Within PBEsol, nitrogen at the Σ11 (113)[1-10] symmetric tilt boundary of body-centered cubic Mo (area per solute atom of 0.99 nm²) (remark: only its sign in r2SCAN was checked against measurements) is found to have a Δ(2γ_int) per solute atom in the Rice-Wang model, solute in the as-cleaved position (negative = embrittling) of 0.32 eV. titanium solute at the Σ7 CSL symmetric tilt boundary (321)[-111] in fcc copper (area per solute atom of 0.96 nm²) was studied in r²SCAN (remark: only its sign was checked against measurements), where its solute-induced change in the work of separation per solute atom in the Rice-Wang model, lowest-energy site on either fracture surface (negative = embrittling) equals 0.24 eV and its segregation-induced change in ideal work of fracture per unit area, solute at its most stable site on either fracture surface equals 0.04 J m-2. Within PBEsol, S located at the Σ5 (001) twist grain boundary of fcc Rh (area per solute atom of 0.72 nm²) (remark: only its sign in r2SCAN was checked against measurements) is found to have a Δ(2γ_int) per solute atom in the Rice-Wang model, solute in the as-cleaved position (negative = embrittling) of -1.93 eV.